AgHgAlTe3 (Cm) by PBEsol+U (remark: doubtful: the gap is so narrow that the bands may be crossed or inverted) => calculated E_g^dir 0.090 eV